Simulation summary

Crystal & Space group & Case & Functional & Remark & Result \\
\hline
missing Ge atom close to the GeO2/Ge(001) heterointerface & - & 0.1 Å into the amorphous GeO2 from interface 2, at a site bonded to 1 Ge + 3 O, Fermi level at the VBM of Ge, against Ge & HSE06 hybrid DFT & one site in one model; includes a wider rearrangement of the stack; the carrier is trapped on other atoms nearby; not converged with the cell's size; not checked against measurements & ΔH_f (q = +1) 1.23 eV \\
Mo3Si & Pm-3n & ruthenium diffusion by exchange with a vacancy, on the Mo sublattice, in a pair with one Mo vacancy & RPBE on r2SCAN geometries & the same calculation in r2SCAN missed its lab check; an upper bound & activation energy for diffusion with a frozen-in vacancy concentration 2.35 eV \\
single Sb atom adsorbed on clean GaAs(110) & - & - & transition-state theory on HSE06//r2SCAN+rVV10 with r2SCAN+rVV10's prefactor & the same calculation in r2SCAN+rVV10 missed its lab check on barriers & hopping rate per path in the easiest direction at 25 °C 470000 s⁻¹; hopping rate per path in the easiest direction at 100 °C 1e+07 s⁻¹; hopping rate per path in the easiest direction at 250 °C 3.3e+08 s⁻¹; hopping rate per path in the easiest direction at 400 °C 2.3e+09 s⁻¹ \\
β-Ga2O3 & - & interstitial gallium neighboring sulfur replacing oxygen (Ga_{i}–S_{O}), charge-state-specific ground-state geometry & HSE06 hybrid DFT & not checked against measurements & ΔV_rel (q = +1, E_F = E_V) 33.1 Å3; relaxation volume ΔV_rel of the +1 charge state, Fermi energy at the conduction band edge 40.5 Å3; dE_f/dε_∥ ((001) biaxial strain, tension positive, charge state +1, E_F = E_VBM) -415 meV/%; dE^f/dε under [100] uniaxial tension, charge state +1, E_F = E_V -80 meV/% \\
amorphous ternary oxide containing gallium and zinc in a mole ratio of 1 to 2 & - & Ga atom (with a share of the trapped electrons; neighbours O at 1.89, 1.89 and 2.06 Å; nearest metal Zn at 2.52 Å; 1.95 Å from the defect) at an O vacancy (charge 0; the missing O was bonded to 2 Ga and 1 Zn; nearest metals Zn at 1.5 Å, Ga at 1.9 Å, Ga at 2.4 Å, Zn at 3.2 Å and Zn at 3.4 Å) & r2SCAN meta-GGA & such values missed their lab check; a learned potential made the glass & ⁷¹Ga quadrupole coupling constant (C_Q) 27.2 MHz; electric field gradient asymmetry parameter 0.81 \\
Al(CH3CH(CH2)CH3)Br adsorbed on Al-terminated D023-ZrAl3(110) & - & - & r2SCAN+rVV10//rev-vdW-DF2 & the same calculation in rev-vdW-DF2 missed its lab check & formation energy referenced to solid Al and gas-phase HBr, CH4 and H2 0.30 eV \\
zircon-type HfSiO4 & - & antisite silicon on the hafnium sublattice (SiHf), total spin moment of 0 μB in the 0 charge state and 1 μB in the -1 charge state & DD-r2SCAN & such values missed their lab check & luminescence band width at 0 K for capture of a hole by the defect with charge -1 0.50 eV \\
wurtzite AlN & P63mc & Na on Al's site, charge +1, spin 3/2, about C3v symmetry, nucleus: N with 3 Al at 1.88 to 1.91 Å and 1 Na at 2.19 Å, with the most spin, mean of 3 alike & r2SCAN on HSE06 geometries & - & quadrupolar coupling constant C_Q for nitrogen-14 4.71 MHz; Voronoi atomic spin population ρ 0.679 electrons \\
α-Al2O3(0001) (hydroxylated, bridging OH: 15.3 nm⁻²) & - & gain peak (mostly the C-H stretch of CH2 bonded to two C) in the infrared difference spectrum (after less before, reacting groups only, field normal to the surface, 20 cm-1 line width) of the step Ru(chd)(CO)3 → Ru(chd)(CO)2* + CO (chd = 1,3-cyclohexadiene), simulation cell of 1.4 nm² & r2SCAN+rVV10 & not checked against measurements; the product may have lower forms & height-matched single-line IR intensity gained per simulation cell 1.5 km/mol \\
Co(CO)3(NO)(ads) on (Al,Co)-terminated CoAl(110) with CH3CH(CH2)CH3(ads) already present at 2.2 nm⁻² & - & A = 0.91 nm² & optB88-vdW//rev-vdW-DF2 & the same calculation in rev-vdW-DF2 missed its lab check on clean surfaces; an adsorbed state may be short-lived; it may split as it lands & E_ad (negative = bound) -2.97 eV \\
V_O with added N near the a-Al2O3/a-InGa3Zn2O8 interface & - & in the amorphous Al2O3, 5.2 Å away from interface 1 & HISS & one site in one model; a lower structure may be missing; includes a wider rearrangement of the stack; not checked against measurements & N binding energy at fixed charge state q = +2 (free-atom reference, positive = bound) 2.25 eV \\
a 2-atom Sb cluster on TiN(111), with a full layer of O in the places of the next N & - & lowest form found, unreacted with the surface & r2SCAN+rVV10 & this method missed its lab check; an idealized termination & average adatom–adatom binding energy per atom of the cluster, isolated-adatom reference (positive = attractive) 1.04 eV; adatom detachment energy (one atom, final state an isolated adatom) 2.09 eV; E_b = (E_slab + n E_atom − E_cluster/slab)/n 1.69 eV \\
CuAu-I ordered InGaAs2 & P-4m2 & arsenic monovacancy neighboring sulfur replacing arsenic (VAs–SAs), In and Ga in alternate (001) planes (the real alloy is mostly random), charge 0, atom: In with 1 Ga at 2.71 Å, 2 As at 2.79 to 2.80 Å and 1 In at 2.92 Å, part of the defect & HSE06 ΔSCF on r2SCAN geometries & such values missed their lab check, which had only other elements; one k-point can split like atoms by about 0.3 eV & In 3d core-electron binding energy shift (ΔCEBE) relative to the pristine lattice -0.20 eV \\
Cl-terminated Si(100)-(2×1) (one Cl per dimer atom) & - & C atom (in C2H2; bonded to H and C, and to Si of the surface) of reacted C2H2 (turned into C2H2Cl (with Cl from the slab, on Si)), adsorbed at an areal density of 0.85/nm² & HSE06 ΔSCF on r2SCAN+rVV10 geometries & other products may be lower & binding energy E_b of the carbon 1s level with respect to the vacuum level of the surface without adsorbates (calibrated to one measured line) 289.24 eV \\
individual Ag adatom on Ir(111) at +1.5% (tensile) in-plane biaxial strain & - & - & r2SCAN+rVV10 & this method missed its lab check on metal adatoms; the program warned about an electronic state & adsorption energy relative to the free atom (negative = bound) -3.008 eV \\
fluorinated m-HfO2(001) with 7.6 bridging F/nm² & - & S atom (bonded to 2 H, and to Hf of the surface; donating an H bond to O) of intact adsorbed H2S, adsorbed at an areal density of 0.95/nm² & r2SCAN on r2SCAN+rVV10 geometries & one of several forms of this termination; the surface is metastable, as it has a lower form & ground-state Bader charge of S -0.08 e; Q_Bader of S (final state, incl. core-hole charge) -0.10 e; adsorbate's uptake of Bader electrons in response to core ionisation (overstates the charge transfer) 0.21 \\
reaction Al(N(CH3)2)(hfac)* → Al(N(CH3)2)* + hfac* on Al/Cu-terminated θ-CuAl2(101) & - & hfac: hexafluoroacetylacetonate & harmonic transition-state theory on RPBE//rev-vdW-DF2 & the surface itself rearranges; a much lower path may exist; DFT didn't follow the whole path & log10 k_f(200 °C) in s⁻¹ -2.3; log10 k_f(300 °C) in s⁻¹ 0.4; log10 k_f(400 °C) in s⁻¹ 2.4; 300 °C reverse rate constant per site at unit coverages, log10(k/s⁻¹) 13.1 \\
amorphous ternary oxide containing indium and gallium in a mole ratio of 1 to 2 & - & Ga atom (bonded to 4 O at 1.83 to 1.88 Å) (the higher in coupling of 2 such), defect-free, melt-quenched sample 5 & r2SCAN with semicore states & such values missed their lab check; a learned potential made the glass & ⁷¹Ga quadrupole coupling constant (C_Q) 12.0 MHz \\
surface step SiH4* + Br* → SiH3* + HBr* on the Si-terminated NbSi2(10-12) surface carrying 6.5 preadsorbed Br per nm² & - & A = 1.53 nm² & rev-vdW-DF2 & this method missed its lab check on clean surfaces' barriers; the surface itself rearranges; the barrier may be too high, as the path starts above the reactants' lowest state; the layer rearranges into a higher form than its reference, and a lower one may exist & energy barrier measured from the isolated adsorbed reactants 2.07 eV; reverse barrier height, E_b,rev, from products at infinite separation on the surface 1.65 eV \\
pristine Si0.5Ge0.5(100) with buckled dimers in a p(2×2) arrangement & - & surface Ge atom (bonded to 2 Si and Ge, and to C of the adsorbate; 0.5 Å below the adsorbate-free surface's top heavy atom) beside intact adsorbed hexafluorobutadiene, adsorbed at an areal density of 0.82/nm² & HSE06 ΔSCF on r2SCAN+rVV10 geometries & its lab check passed, but had no case like this; one random arrangement of the alloy; a 3p hole stands in for the 3d one & binding energy E_b of the germanium 3d5/2 level with respect to the vacuum level of the surface without adsorbates (calibrated to one measured line) 34.32 eV; Ge 3d5/2 relative binding energy (substrate line set to zero) 0.38 eV \\
AlF3/α-AlF3(01-12) with one AlF3 unit added & - & ligand transfer F* + GeCl4 → Cl* + GeFCl3, which hands Cl to the added Al atom (originally bonded to 5 F), cell area 1.92 nm² & ωB97M-V//r2SCAN+rVV10 & r2SCAN+rVV10 missed its lab check on barriers; a higher saddle may lie on the way; a lower path may exist; the barrier may be largely the molecule's release from another site & intrinsic activation energy (relative to the adsorbed reactant) 1.34 eV; relative energy of the transition state, with the separated reactants as zero 0.64 eV; reverse reaction barrier with the products still adsorbed 0.41 eV \\
low quartz (SiO2) & - & zirconium replacing silicon neighboring sulfur replacing oxygen (ZrSi–SO), total spin moment of 0 μB in the 0 charge state and 1 μB in the -1 charge state & HSE06 + one-dimensional multiphonon theory & depends on where the coupling is taken; such values missed their lab check badly, and real capture can be far faster & direct multiphonon-emission cross section for conduction-band electron capture at 300 K, q = 0 8.6e-15 cm²; direct multiphonon-emission cross section for conduction-band electron capture at 150 K, q = 0 1.1e-14 cm²; direct multiphonon-emission cross section for conduction-band electron capture at 450 K, q = 0 7.4e-15 cm²; direct multiphonon electron capture coefficient at 300 K for the defect in charge state 0 1.4e-07 cm³/s; local Arrhenius activation energy of the electron-capture cross-section σ_n at about 300 K, trap charge 0 before capture -0.01 eV \\
ZrO2(-111) (monoclinic, fluorinated surface, 18.0 F/nm²) & - & reaction ZrCl4* → Zr vacancy + ZrCl4(g) at a top Zr atom (originally bonded to 6 F; already out on the surface, 6.4 Å from its lattice site), for a reconstructed variant of the surface, lateral cell area 1.33 nm² & r2SCAN+rVV10 & not checked against measurements; a state may be metastable; the surface has many rebuilt forms, and lower ones may exist; the surface is metastable, as it has a lower form & energy cost of releasing the etch product from the surface into the gas phase 2.09 eV \\
amorphous ternary oxide containing indium and gallium in a mole ratio of 1 to 5 & - & Ga atom (bonded to 4 O; 2.44 Å from the defect) at interstitial H (charge -1; as H on metal; nearest metals Ga at 1.6 Å, Ga at 2.3 Å, Ga at 2.4 Å, Ga at 2.8 Å and Ga at 3.0 Å) & LAK on r2SCAN geometries & such values missed their lab check; a learned potential made the glass; usually not the lowest form at this charge & ⁷¹Ga quadrupole coupling constant (C_Q) -16.4 MHz \\
Al4Sb3As & P-43m & bromine replacing antimony (BrSb), ordered alloy, under the most favorable growth conditions for the defect, Δμ_Br = -1.66 eV and Δμ_Sb = -0.48 eV relative to the elemental phases & r2SCAN+rVV10 with HSE06 band edges & not checked against measurements & energy of formation for net charge +2 with the electron chemical potential at the VBM 0.62 eV; energy of formation for net charge 0 with the electron chemical potential at the VBM 2.43 eV; defect formation enthalpy with the Fermi energy at midgap 2.04 eV \\
amorphous In-Ga-Zn oxide (In:Ga:Zn = 10:1:1) & - & In atom (with a share of the trapped electrons; neighbours O at 2.16, 2.21, 2.21 and 2.35 Å; nearest metal In at 3.00 Å; 1.96 Å from the defect) at an O vacancy (charge 0; the missing O was bonded to 4 In; nearest metals In at 1.7 Å, In at 2.0 Å, In at 2.5 Å, In at 2.9 Å and Zn at 3.7 Å) & r2SCAN meta-GGA & not checked against measurements; a learned potential made the glass; with the core hole its sign may differ & initial-state In 1s core-level binding energy shift relative to the In average in the defect-free film 0.41 eV; initial-state ΔBE(In 1s) vs. the same atom without the defect 0.22 eV \\
pristine cobalt (0001) substrate & - & surface Co atom (bonded to 9 Co, and to Cl and Ta of the adsorbate; 0.1 Å above the adsorbate-free surface's top heavy atom) beside the adsorbed product of the step TaCl5 → TaCl4* + Cl*, adsorbed at an areal density of 1.19/nm² & RPBE ΔSCF on r2SCAN+rVV10 geometries & its lab check passed, but had no case like this; its calibration, in a metal, may not carry over; the product may have lower forms; about the mean of a spin-split line & BE(Co 2p3/2) relative to the Fermi edge with single-line experimental calibration 778.12 eV \\
Cl in-diffusion at the Si-terminated (10-11) surface of hexagonal MoSi2 & - & 1.4 × 10¹⁴ Cl atoms/cm², from the preferred adsorption site to the preferred site up to 2.15 Å below the surface & r2SCAN+rVV10 on rescaled rev-vdW-DF2 geometries & not checked against measurements; a lower route may have been missed; the saddle leads to a state with a displaced host atom & overall energy barrier without zero-point correction 8.28 eV \\
monoclinic ZrO2 & P2_1/c & platinum replacing zirconium (PtZr), charge +2, spin 1, about C1 symmetry, nucleus: Zr with 7 O at 2.06 to 2.26 Å, 4.33 Å from the atom with the most spin & DD-PBE0 on HSE06 geometries & hardly checked against measurements for such a metal; a lower, rearranged state exists; the isotropic part is numerically unsure by about 3 MHz; the isotropic part lacks core polarization & isotropic hyperfine parameter a for zirconium-91 -5.51 MHz \\
MoO2I2* → MoOI2* + O* on Mo(321) precovered with 10.8 H/nm² & - & A = 1.11 nm² & optB88-vdW//rev-vdW-DF2 & the same calculation in rev-vdW-DF2 missed its lab check on clean surfaces' barriers; the layer rearranges into a higher form than its reference, and a lower one may exist & transition-state energy relative to the gas-phase reactant -4.42 eV; transition-state energy relative to that on the clean surface, both referenced to the gas phase 2.33 eV \\
an α-In2Se3-type monolayer of Ga2S2Se (S-Ga-S-Ga-Se from the bottom) & - & the polar form is the one with its fourfold metal below, uniform polarization reversal at fixed lattice, starting with the fourfold metal below and sixfold above, s is the path length over all atoms & r2SCAN+rVV10 & not checked against measurements & ΔE at s = 2.36 Å 81.1 meV per 5-atom cell; ΔE at s = 2.75 Å 82.9 meV per 5-atom cell; ΔE at s = 3.06 Å 79.7 meV per 5-atom cell; ΔE at s = 3.33 Å 71.1 meV per 5-atom cell; ΔE at s = 3.65 Å 52.8 meV per 5-atom cell; ΔE at s = 3.96 Å 36.3 meV per 5-atom cell \\
[Ti(C3H2O4)2(OH)2]²⁻(aq) & - & octahedral, singlet, ligand bound by 4 carboxyl O; ligand, in any protonation state: malonate & ωB97M-V/SMD//B3LYP-D4 with no outer waters & - & HOMO energy -9.919 eV; LUMO energy (may be a diffuse state) 0.458 eV; gas-to-solution transfer energy (continuum solvent model) -713.6 kJ/mol; dipole moment relative to the centre of mass 0.18 D \\